Calculated properties

When LuAg2 (space group P6222) is calculated with DFT-r2SCAN, the density is 10.54 g/cm³, the energy above competing phases is 96 meV/atom, the cohesive energy is 3.57 eV/atom and the states at Fermi level is 0.61 per eV per atom. We ran DFT-r2SCAN on thallium(I) fluoride-II and found that its density is 8.47 g/cm³ and its energy above competing phases is -229 meV/atom. In experiments on TlF (Pbcm), the density is 8.2 g/cm³. We ran DFT-r2SCAN on YbAuSi (space group Imm2) and found that its density is 11.29 g/cm³, its energy above competing phases is -13 meV/atom, its cohesive energy is 4.19 eV/atom and its states at Fermi level is 0.52 per eV per atom. We ran DFT-r2SCAN on orthorhombic NbPd2 (space group Immm) and found that its density is 10.87 g/cm³, its energy above competing phases is -34 meV/atom, its cohesive energy is 5.31 eV/atom and its states at Fermi level is 0.58 per eV per atom. When monoclinic CsCuCdS2 (space group Cm) is calculated with DFT-r2SCAN, the density is 4.86 g/cm³ and the cohesive energy is 3.16 eV/atom. We ran r2SCAN+rVV10 on rhombohedral Bi2GeSe4 (space group R-3m) and found that its density is 7.08 g/cm³, its energy above competing phases is 27 meV/atom and its cohesive energy is 3.21 eV/atom. When monoclinic lutetium oxyfluoride is calculated with DFT-r2SCAN, the density is 8.74 g/cm³, the energy above competing phases is -21 meV/atom and the cohesive energy is 6.83 eV/atom. When rhombohedral SrBi2Te4 (space group R-3m) is calculated with r2SCAN+rVV10, the density is 6.74 g/cm³, the energy above competing phases is 41 meV/atom and the cohesive energy is 3.17 eV/atom. We ran DFT-PBEsol on elpasolite-type K2NaGaF6 (space group Fm-3m) and found that its density is 3.36 g/cm³. We ran DFT-r2SCAN on LiScO2 (space group I41/amd) and found that its density is 3.44 g/cm³ and its cohesive energy is 6.07 eV/atom. When YCuAs2 (space group P4/nmm) is calculated with r2SCAN+rVV10, the density is 6.79 g/cm³, the energy above competing phases is -41 meV/atom, the cohesive energy is 4.61 eV/atom and the states at Fermi level is 0.19 per eV per atom. When orthorhombic Be2PI (space group Pna21) is calculated with DFT-r2SCAN, the density is 3.65 g/cm³, the energy above competing phases is 114 meV/atom and the cohesive energy is 3.40 eV/atom. When orthorhombic Na6TiSi2O9 (space group Cmc21) is calculated with DFT-r2SCAN, the density is 2.70 g/cm³, the energy above competing phases is 15 meV/atom and the cohesive energy is 5.13 eV/atom. When orthorhombic DyPdGa (space group Pnma) is calculated with DFT-r2SCAN, the density is 9.65 g/cm³, the energy above competing phases is -39 meV/atom and the states at Fermi level is 0.52 per eV per atom. We ran DFT-r2SCAN on tetragonal LiTiIr2 (space group P4/mmm) and found that its density is 13.52 g/cm³, its cohesive energy is 5.70 eV/atom and its states at Fermi level is 0.384 per eV per atom. We ran DFT-r2SCAN on trigonal KLiSiF6 (space group P312) and found that its density is 2.57 g/cm³, its energy above competing phases is 9 meV/atom and its cohesive energy is 4.77 eV/atom. We ran rev-vdW-DF2 on HgPSeS2 (space group P-1) and found that its density is 5.06 g/cm³ and its energy above competing phases is 2 meV/atom. When rhombohedral CsBrF6 (caesium hexafluorobromate) (space group R-3) is calculated with r2SCAN+rVV10, the density is 3.99 g/cm³, the energy above competing phases is -76 meV/atom and the cohesive energy is 2.59 eV/atom. We ran r2SCAN+U on NiF3 (space group R-3) and found that its density is 4.49 g/cm³ and its energy above competing phases is -97 meV/atom. When tetragonal Cs2AgGeBr4Cl2 (space group P4/mmm) is calculated with r2SCAN+rVV10, the density is 4.62 g/cm³, the energy above competing phases is 11 meV/atom, the cohesive energy is 3.05 eV/atom and the states at Fermi level is 0.13 per eV per atom. We ran DFT-r2SCAN on hexagonal HfCu2Be3 (space group P6/mmm) and found that its density is 8.03 g/cm³, its energy above competing phases is 10 meV/atom, its cohesive energy is 4.50 eV/atom and its states at Fermi level is 0.29 per eV per atom. When orthorhombic CsErZnTe3 (space group Cmcm) is calculated with DFT-r2SCAN, the density is 5.70 g/cm³ and the energy above competing phases is -26 meV/atom. As measured, it has a density of 5.916 g/cm³ (orthorhombic, 153 K, calculated from X-ray cell). When LuSc5Rh4 (space group P4/mmm) is calculated with DFT-r2SCAN, the density is 7.20 g/cm³, the energy above competing phases is 51 meV/atom, the cohesive energy is 5.44 eV/atom and the states at Fermi level is 0.66 per eV per atom. When AgGaTe2 (space group I-42d) is calculated with DFT-r2SCAN, the density is 5.85 g/cm³, the energy above competing phases is -40 meV/atom and the cohesive energy is 2.90 eV/atom. In the lab, it shows a density of 6.05 g/cm³ (chalcopyrite, X-ray) and a cohesive energy of 2.81 eV per atom (heat of atomization).